Calculated properties

Q: What does RPBE ΔSCF on r2SCAN+rVV10 geometries give for a surface Co atom (bonded to 7 Si, and to Hf of the adsorbate; 0.6 Å below the adsorbate-free surface's top heavy atom; one of 3 alike) beside reacted HfCl4 (split into Cl3Hf (on Co and Si) and Cl (on Co and Si)) on uncovered (111) face of CoSi2 with a terminal silicon–cobalt–silicon trilayer (coverage 0.91 per nm²) (remark: its lab check passed, but had no case like this; other products may be lower)?
A: The cobalt 2p3/2 core-electron binding energy shift (ΔCEBE) from the same level in the substrate is -0.12 eV.

Q: What does binary-encounter-Bethe (BEB) theory on Hartree-Fock orbitals with an ωB97M-V threshold give for gaseous AlH3(py) (name: trihydrido(pyridine)aluminium) (remark: not checked against measurements)?
A: The total electron-impact ionization cross section Q_ion(70 eV) is 15.7 Å², the total electron-impact ionization cross section Q_ion(100 eV) is 15.1 Å², the total electron-impact ionization cross section Q_ion(200 eV) is 11.8 Å², the total electron-impact ionization cross section Q_ion(500 eV) is 6.82 Å² and the total electron-impact ionization cross section Q_ion(1000 eV) is 4.12 Å².

Q: What does HSE06 on r2SCAN geometries give for a Zn atom (bonded to 4 O and 1 H; to 4 O without the defect; 2.15 Å from the defect) at an O vacancy holding one H (charge -1; as H on metal; the missing O was bonded to 3 In; nearest metals In at 1.6 Å, In at 1.9 Å, In at 2.1 Å, Zn at 3.0 Å and Zn at 3.3 Å) in low-density amorphous InGaZnO4 (4.75 g/cm³) (remark: such values missed their lab check; a learned potential made the glass; it may ionize in a larger cell; metals trap two of the electrons, and in HSE06 such forms are almost never as stable as charge +1)?
A: The ⁶⁷Zn NQCC (C_Q) is -18.7 MHz.

Q: What does r2SCAN + spin-orbit coupling + Boltzmann transport with a constant mean free path give for hexagonal dinickel germanide [P6_3/mmc] (r2SCAN structure) (remark: the same calculation in r2SCAN missed its lab check; the lattice has imaginary phonons at 295 K in one or more functionals)?
A: The Hall carrier density at 295 K from the absolute value of the average Hall coefficient is 8.82 ×10²² cm⁻³ and the Hall mobility μH at 295 K per nanometer of mean free path is 0.833 cm²/Vs.

Q: What does HSEsol give for Ti on Hf's site in monoclinic HfO2 [P21/c] (in its lowest form at each charge) (remark: the supercell may bias an open shell's anisotropy; not checked against measurements)?
A: The strain derivative of the defect formation energy, dE_f/dε, for biaxial tension in the (001) plane, q = -1, EF at the VBM is 25 meV/% and the rate of change of formation energy with axial tensile strain, stress applied along [100] only, charge -1, electron chemical potential at the valence band maximum is -41 meV/%.

Task: estimate the DFT-PBEsol result for the rhodium (111) surface with a quarter of its top-layer atoms replaced by nickel (remark: the added element's arrangement is assumed).
Answer: work function φ 5.23 eV

Q: What does ωB97X-D3(BJ) give for gaseous HfCpCl3⁺ (doublet, cation of: trichloro(cyclopentadienyl)hafnium)?
A: The max ∠(Cl–Hf–Cp) is 113 degrees.

Q: What does DFT-r2SCAN give for interstitial H (charge 0; as H on metal; nearest metals Zn at 1.7 Å, Zn at 2.0 Å, Zn at 2.5 Å, In at 2.6 Å and Zn at 3.0 Å) in a-InGaZnO (In:Ga:Zn = 5:1:6) (remark: not checked against measurements; a learned potential made the glass; the structure isn't a minimum in HSE06; this form is never the stable one in HSE06)?
A: The rms width of the whole ESR spectrum from In, Ga and H hyperfine coupling is 14.1 mT, the standard deviation of the full EPR spectrum due to In, Ga and H hyperfine splittings excluding the largest-contributing nucleus is 8.7 mT and the spin PR (fraction of the ~160-atom supercell) is 0.057.

Task: estimate the PBEsol ΔSCF on HSE06 geometries result for an N atom (bonded to 3 Ga at 1.84 Å; 0.0 Å from the defect's centre; 1.0 Å into the GaN from the interface at the N face (000-1) of GaN) at an N dangling bond (backed by three Ga) (charge -1; 1.0 Å into the GaN from the interface at the N face (000-1) of GaN) in a stack of SiO2/GaN structure with polar interfaces (remark: atoms' shifts narrowly missed their lab check; one small model of the interface).
Answer: N 1s core-level shift relative to the mean binding energy inside defect-free GaN -1.83 eV, N 1s initial-state shift with respect to the average binding energy in the interior of the GaN without the defect -1.98 eV and final-state contribution to the N 1s binding-energy shift relative to the mean line inside defect-free GaN 0.15 eV

Task: estimate the HSE06 on r2SCAN+rVV10 geometries result for a free-standing (001) film of 6 cation layers cut from polar orthorhombic (Pca21) Hf0.5Zr0.5O2 (polar axis c, Hf and Zr in alternate planes, with 1 × (Cl⁻ added on the positive face and H⁺ added on the negative face) per 26 Å² cell) (remark: this method missed its lab check; sensitive to the arrangement of H; the k-mesh can miss a band edge).
Answer: bulk-referenced IP on the positive side of the polarization 7.91 eV and bulk-referenced ionization potential of the negatively polarized surface 7.46 eV

Q: What does scalar-relativistic PBE0 give for the B–Cu pair (neutral atoms, isolated) (lowest electronic state found, relative to the separate atoms) (remark: not checked against measurements)?
A: The E_int at R = 1.4 Å is 0.798 eV, the E_int at R = 1.5 Å is -0.623 eV and the E_int at R = 1.6 Å is -1.495 eV.

Task: estimate the r2SCAN + T-matrix and Boltzmann transport result for Y on Ga's site in wurtzite GaN [P63mc] (neutral, averaged over directions) (remark: this method missed its lab check).
Answer: κph (T = 300 K, n_def = 1 × 10¹⁷ cm⁻³) 240 W/mK, phonon heat conductivity for 1 × 10¹⁸ defects per cubic centimetre at 300 K 236 W/mK, phonon thermal conductivity at 300 K and a defect density of 1 × 10¹⁹ cm⁻³ 208 W/mK, lattice thermal conductivity at 300 K for a defect concentration of 1 × 10²⁰ cm⁻³ 124 W/mK and phononic thermal conductivity at 300 K with 1 × 10²¹ defects per cubic centimetre 43.4 W/mK

Q: What does DFT-HSE06 give for interstitial Ge in silicon-I (net spin 0 μB at charge 0 and 1 μB at charge -1) (remark: one charge would lose its carrier to a band; such values missed their lab check)?
A: The PL FWHM (0 K, hole capture, initial charge -1) is 0.08 eV.

Q: What does B2GP-PLYP-D3(BJ)//ωB97X-D3(BJ) give for O atom elimination from SiOBr upon gas-phase electron capture to leave the SiBr⁻ anion (remark: not checked against measurements)?
A: The Eth (thermochemical, 0 K) is 4.32 eV.

Task: estimate the RPBE//r2SCAN+rVV10 result for the reaction Al(NH3)* + 3 F* → Al vacancy + AlF3(NH3)(g) at a top Al atom (originally bonded to 3 F and 3 O) on fluorinated α-phase Al2O3(0001) with 10.2 F per square nanometre (in a rebuilt form of the surface, 1.37 nm² cell) (remark: not checked against measurements; a state may be metastable; the starting site has a lower form; the surface has many rebuilt forms, and lower ones may exist).
Answer: energy cost of releasing the etch product from the surface into the gas phase 2.95 eV

Task: estimate the RPBE result for NH3 on an otherwise clean Au(111) surface (coverage 0.86 per nm², intact) (remark: the same calculation in r2SCAN+rVV10 missed its lab check; the real surface's reconstruction is left out).
Answer: adsorption energy E_ads (negative = exothermic) -0.18 eV

Task: estimate the CCSD(T)//PBE0-D3(BJ) result for the gas-phase reaction InHF2 → InHF + F (remark: not checked against measurements).
Answer: bond dissociation enthalpy at 298 K 464.0 kJ mol⁻¹

Task: estimate the r2SCAN+rVV10 result for a regular Si-Si bond near the Si(001)/SiO2 interface (nitrided SiO2) (1.2 Å into the Si from interface 1, total charge 0, reaction: Si-Si + NH3 → Si-NH2 + H-Si) (remark: one path at one site in one model; not checked against measurements).
Answer: EIS relative to neutral site + NH3(g) -0.31 eV, TS energy referenced to the separated reactants, neutral site and gas-phase NH3 1.77 eV and relative energy of the final state (zero: separated neutral site and NH3 gas molecule) 0.36 eV

Q: What does r2SCAN on r2SCAN+rVV10 geometries give for a surface O atom (bonded to H and Si, and to Hf of the adsorbate; 0.2 Å below the adsorbate-free surface's top heavy atom) beside intact adsorbed HfI4 on dehydrated a-SiO2 (strained, exposed Si sites, 1.4 free OH nm⁻²) (coverage 0.69 per nm²) (remark: one small patch, and a learned potential made the glass; the surface is metastable, as it has a lower form; at best metastable, as a reacted form is lower)?
A: The ground-state Bader charge of O is -1.48 e and the final-state partial charge on O from Bader analysis, including the charge of the core hole is -1.12 e.

Q: What does r2SCAN-D4//rev-vdW-DF2 give for gaseous ZnC10H23NO in the saturated vapor over solid Zn2(C8H18NO)2(Et)2 (C8H18NO has SMILES CC(CN(C)C)C(C)(C)[O-]) (molecular crystal, space group P21/c, 2 formula units per primitive cell) (remark: the same calculation in rev-vdW-DF2 missed its lab check on differences between like compounds; melting and decomposition are ignored; this method overstates metal-organics' vapor pressures, on average over tenfold)?
A: The mole fraction at T(P_vap = 1 Torr) is 8.4e-06.

Task: estimate the PBEsol ΔSCF on r2SCAN+rVV10 geometries result for a Cl atom (bonded to Si of the surface) of reacted SiCl2 (split into ClSi (on Ni and Si) and Cl (on Si)) on pristine (010) facet of Pnma NiSi (smallest lattice constant b) (coverage 0.89 per nm²) (remark: not checked against measurements; the thin slab distorts; the surface is metastable, as it has a lower form; other products may be lower).
Answer: Cl 2p3/2 BE shift (after adding the work function of the surface without adsorbates, reference: Cl attached to Si in SiCl2 vapor) -2.79 eV

Task: estimate the r2SCAN+rVV10 result for the reaction O-H* + MoOF4 → O-MoOF3* + HF on TiN(111) surface with a full O monolayer at bulk-continuation N sites, one in three O present as O-H (0.93 nm² cell).
Answer: dTS(H–F) of the bond formed in the reaction 1.17 Å, dTS(Mo–O) of the bond formed in the reaction 2.21 Å, O–H separation at the saddle point for the bond that breaks 1.17 Å, Mo–F separation at the saddle point for the bond that breaks 2.13 Å, TS imaginary frequency (lower bound) 315 1/cm and zero-point energy difference between the transition state and the separated reactants -0.13 eV

Task: estimate the r2SCAN-D4/SMD//B3LYP-D4 with 12 explicit outer waters result for the anation of [Fe(H2O)6]³⁺ by CH2N5⁻ in aqueous medium to yield [Fe(CH3N5)(OH)(H2O)4]²⁺ and H2O (ligand, in any protonation state: 5-aminotetrazolate) (remark: the same calculation in ωB97M-V/SMD missed its lab check; the method's mean absolute error on like measurements is 1.9 log units).
Answer: base-10 logarithm of the binding constant K at 25 °C 6.8

Task: estimate the harmonic transition-state theory on RPBE//rev-vdW-DF2 result for the surface reaction CH3C(O)2CHC(CH3)O* + O* ⟶ CH3C(O)2CHC(CH2)O* + OH* on the Mo(111) slab.
Answer: log10 of the forward rate constant in s⁻¹ at 200 °C, per site at unit coverages 8.8, log10 of the forward rate constant in s⁻¹ at 300 °C, per site at unit coverages 9.4, log10 of the forward rate constant in s⁻¹ at 400 °C, per site at unit coverages 9.9 and 300 °C reverse rate constant per site at unit coverages, log10(k/s⁻¹) 10.1